indium zinc oxide (amorphous, 1 In per 2 Zn), O atom (bonded to 1 In and 3 Zn at 1.96 to 2.19 Å), sample 6, generated by quenching, no defect introduced by r2SCAN with semicore states (remark: such values missed their lab check; a learned potential made the glass) → C_Q(¹⁷O) -2.02 MHz
the reaction Co(CO)3(NO)* → Co(CO)2(NO)* + CO* on Si-terminated CoSi2(111) precovered with 5.4 CH3 per nm², 1.12 nm² cell by harmonic transition-state theory on rev-vdW-DF2 (remark: this method missed its lab check on clean surfaces' barriers; the surface itself rearranges; may be too fast, as any rise to the separated fragments isn't counted) → base-10 logarithm of the forward reaction rate constant in s⁻¹ at 200 °C 4.2, base-10 logarithm of the forward reaction rate constant in s⁻¹ at 300 °C 5.6, base-10 logarithm of the forward reaction rate constant in s⁻¹ at 400 °C 6.5
SiH3SiH2 adsorbed on Ni/Si-terminated NiSi(111) precovered with 0.6 iPr-dad per nm², 1.54 nm² cell, iPr-dad: 1,4-diisopropyl-1,4-diazabutadiene by rev-vdW-DF2 → shortest bond from adsorbate Si to surface Si 2.36 angstrom, d_Si–H of the adsorbed species 1.50 angstrom, intra-adsorbate Si–Si bond length 2.35 angstrom
Si0.5Ge0.5(100), with OH on each dimer's Si and H on its Ge, on alternate sides of the row, band of the bend of OH bonded to Si (mixed with the Si-O stretch of OH bonded to Si; motion of the slab's own bonds; one mode per cell) at the reacting site after the step O-H* + Hf(NMe2)4 → O-Hf(NMe2)3* + HNMe2, 1.2 nm² cell by GGA-PBEsol (remark: not checked against measurements; one random arrangement of the alloy; the product may have lower forms; rough, from few k-points) → IIR per cell (in-plane, x + y) 12 km/mol
AlN, pair made of a Ga atom occupying an Al lattice site and a B atom occupying an Al lattice site (GaAl–BAl), defect charge +1, C1 point symmetry by RPBE at r2SCAN's lattice → average distance between the defect B atom and 3 neighboring N atoms 1.528 angstrom
W(110) (clean surface), surface W atom (bonded to 10 W, and to N of the adsorbate; 0.1 Å above the adsorbate-free surface's top heavy atom) beside intact adsorbed HNMe2, θ = 0.88 nm⁻² by RPBE ΔSCF on r2SCAN+rVV10 geometries (remark: its lab check passed, but had no case like this) → W 4f7/2 binding energy (referenced to the Fermi level, calibrated to one measured line) 31.32 eV, binding energy offset of the tungsten 4f7/2 photoemission peak from the substrate's own peak -0.07 eV
cubic O3Y2, pair made of a Hf atom occupying an Y lattice site and an Al atom occupying an Y lattice site (HfY–AlY), charge 0, spin 1/2, on the Y site with 6 O at a mean 2.28 Å and the Y site with 6 O at a mean 2.28 Å, about C1 symmetry, nucleus: Y with 6 O at 2.24 to 2.38 Å, 3.79 Å from the atom with the most spin by HSE (remark: hardly checked against measurements for such a metal; the orbital term is left out, and may be large; the isotropic part lacks core polarization) → ⁸⁹Y HFC principal value (smallest in magnitude) -14.1 MHz, ⁸⁹Y hyperfine A-tensor eigenvalue of second-largest magnitude -14.9 MHz, largest-magnitude principal value of the ⁸⁹Y hyperfine tensor -21.3 MHz
a shorted capacitor of wurtzite Al0.67Sc0.33N (0001) between Mo(110) electrodes, 8 cation planes thick, ordered alloy with zigzag chains of the rarer cation, bcc Mo strained to fit the film, abrupt single-domain model, with 1/3 N added for each outermost cation at its top interface, polarized toward the top interface by RPBE on r2SCAN+rVV10 geometries (remark: not checked against measurements) → ΔΦBn (top interface, vs. stoichiometric interface) 0.14 eV
amorphous SiO2 surface bearing 4.1 OH groups per nm², reaction O-H* + O-TiBr3* → (O)2TiBr2* + HBr (later ligand exchange; following O-H* + TiBr4 → O-TiBr3* + HBr; the grafted Ti is bonded to one O and one OH of the surface), 1.45 nm² slab cell by transition-state theory on r2SCAN+rVV10 (remark: this method missed its lab check on barriers; one patch of a glass that a learned potential made) → lg(k/s⁻¹) at 100 °C 5.0, lg(k/s⁻¹) at 200 °C 6.5, lg(k/s⁻¹) at 300 °C 7.4, lg(k/s⁻¹) at 400 °C 8.1
Al(CH3)2Cl on Al/Sc-terminated Al3Sc(111) with preadsorbed Cp (3.0 nm⁻²), simulation cell of 2.03 nm² in the surface plane by optB88-vdW//rev-vdW-DF2 (remark: the same calculation in rev-vdW-DF2 missed its lab check on clean surfaces; the surface itself rearranges; an adsorbed state may be short-lived; may include a further rebuilding of the surface; the clean surface's cell may differ in width) → change in adsorption energy relative to the clean surface (positive = weaker binding) 0.41 eV
one Pd atom replacing an Ti atom in the topmost plane of the C54-TiSi2(131) surface terminated by both Si and Ti, a < b < c setting by RPBE on rescaled rev-vdW-DF2 geometries (remark: the same calculation in rev-vdW-DF2 missed its lab check on pure metals) → Pd-for-Ti substitution energy vs. solid palladium and titanium -0.52 eV, solute segregation energy (zero at the corresponding site 4.6 Å deep, negative where this site is more stable) -1.64 eV
Ge–O bond-breaking reaction in aqueous HF2⁻ etching of SiGe oxide, modeled by the Ge(OH)3-OSiH3 cluster, no extra explicit H2O, [etchant] = 1 M, associative mechanism by LC-ωPBE-D3(BJ)/SMD//B3LYP-D4 (remark: this method missed its lab check; with so few waters the barrier may be far off) → activation free energy at 25 °C (largest rise from the reactants or any earlier minimum) 31.7 kJ/mol, log10 of the per-bond transition state theory rate in s⁻¹ at 25 °C in 1 M etchant 7.2
reaction Ru(CH2CHCHCH2)(PhEt)* → Ru(CH2CHCHCH)(PhEt)* + H* on Ru(0001) precovered with 7.5 O per nm², 1.59 nm² cell, PhEt: ethylbenzene by r2SCAN+rVV10//rev-vdW-DF2 (remark: the same calculation in rev-vdW-DF2 missed its lab check on clean surfaces' barriers; the barrier may be far too high, as the path may not begin at the reactant's lowest pose) → apparent activation energy relative to the gas-phase reactant -2.02 eV, TS energy shift, covered minus clean surface, gas-referenced 1.54 eV
chlorinated m-HfO2(-111) with 9.2 Cl/nm², reaction Hf* + dmpe(g) → Hf(dmpe)* (dmpe = 1,2-bis(dimethylphosphino)ethane) at a top Hf atom (originally bonded to 4 O and 3 Cl), lateral cell area of 1.31 nm² by RPBE//r2SCAN+rVV10 (remark: not checked against measurements; includes the strain of a crowded layer; may include a rearrangement of the surface) → ligand uptake energy (negative = exothermic) -2.76 eV
an extra Ni atom in amorphous MgAl2O4, mean over cells' lowest sites by r²SCAN (remark: not checked against measurements; a learned potential made the glass) → double donor level (+/2+) above Ev 1.74 eV, donor level (0/+) above Ev 3.00 eV, acceptor level (-/0) above Ev 3.99 eV
gallium zinc oxide (amorphous, 2 Ga per 1 Zn), O atom (bonded to 2 Ga and 2 Zn; 3.98 Å from the defect) at an O vacancy (charge +2; the missing O was bonded to 2 Ga and 1 Zn; nearest metals Ga at 2.1 Å, Zn at 2.1 Å, Ga at 2.5 Å, Zn at 2.8 Å and Ga at 3.1 Å) by r²SCAN (remark: not checked against measurements; a learned potential made the glass; includes a lasting rearrangement of the glass; without the cell's charged background, about 0.2 eV higher per unit of positive charge; with the core hole its sign may differ) → initial-state O 1s core-level binding energy shift relative to the O average in the defect-free film -0.40 eV, initial-state O 1s core-level binding energy shift relative to the same atom in the defect-free structure -0.01 eV
Si, pair made of Zn on a lattice site and Ge on a lattice site (ZnSi–GeSi), spin state with total moment 2 μB for defect charge 0 and 1 μB for defect charge -1 by r²SCAN (remark: the spin is unsure; depends on the cell's size; such values missed their lab check) → photoluminescence linewidth at 0 K for recombination of a conduction-band electron with the defect in charge state 0 0.07 eV
ordered ZnSe0.25S0.75 in P-43m, No. 215, Cl atom occupying a S lattice site (ClS), ordered structure, atoms exchanged with the bulk elements by HSE (remark: not checked against measurements) → formation energy with the Fermi level at midgap 0.14 eV, equilibrium charge state for a mid-gap Fermi level 1 e, E_form at the VBM (q = +1) -1.38 eV, E_form at the VBM (q = -1) 4.54 eV
Ta3B4 in Immm by r2SCAN + Boltzmann transport (remark: this method missed its lab check) → ρa(673 K), phonon-limited 21.3 μΩ cm, electron-phonon resistivity at 673 K along [010] 27.8 μΩ cm, phonon-limited electrical resistivity along c at 673 K 30.7 μΩ cm, direction-averaged phonon-limited resistivity at 673 K 26.0 μΩ cm
amorphous Ga2O3, O atom (neighbours Ga at 1.82 Å (which has 4 O), Ga at 1.84 Å (5 O), Ga at 2.34 Å (4 O); 2.8 Å from the defect) at an O vacancy (charge 0; the missing O was bonded to 3 Ga; nearest metals Ga at 1.7 Å, Ga at 1.7 Å, Ga at 2.1 Å, Ga at 3.1 Å and Ga at 3.2 Å) by r2SCAN with a full core hole (remark: such values missed their lab check; a learned potential made the glass) → O K-edge absorption onset shift relative to the same atom without the defect -0.63 eV, shift in the center of gravity of the O K-edge absorption relative to the same atom without the defect -0.48 eV
the gas-phase insertion Sn(CH3)4 + SiF2 → Sn(SiF2CH3)(CH3)3 by ωB97X-D3(BJ) → ΔS‡ (298 K, 1 bar, singlet path, vs. separated reactants) -166.3 J/(mol K), zero-point vibrational energy contribution to the enthalpy of activation from separated reactants along the singlet path 4.8 kJ/mol
SiGe (F-43m) with Zn on 3.12% of the Ge sites (7.3×10²⁰ cm⁻³), ordered alloy, periodic array of neutral dopants, at the undoped r2SCAN lattice, no spin-orbit coupling by HSE06 on r2SCAN geometries (remark: not checked against measurements; the band is ill-defined at some k-points) → carrier group velocity at the Fermi surface divided by that of the pristine host band, corrected for the array's zone folding 0.98, spectral weight retained by the unfolded band at EF 70 %, fraction of the band's weight on zinc at the Fermi surface 8.8 %, projected weight of the undoped band on the atom to be replaced, at the Fermi surface 1.9 %
bond scission of adsorbed CH3CH2CHCH2 that gives CH3CHCHCH2* and H* on iridium (100) by harmonic transition-state theory on RPBE//rev-vdW-DF2 → base-10 logarithm of the forward reaction rate constant in s⁻¹ at 200 °C 8.9, base-10 logarithm of the forward reaction rate constant in s⁻¹ at 300 °C 9.6, base-10 logarithm of the forward reaction rate constant in s⁻¹ at 400 °C 10.0, base-10 logarithm of the per-site reverse rate constant in s⁻¹ at 300 °C and unit coverages 4.9, log10 of the reaction probability per gas-surface collision at 300 °C -3.1
gas-phase dissociative ionization e⁻ + ZnCpMe → ZnMe + Cp⁺ + 2 e⁻ by CCSD(T)//ωB97X-D3(BJ) (remark: not checked against measurements) → thermodynamic threshold energy at 0 K 11.78 eV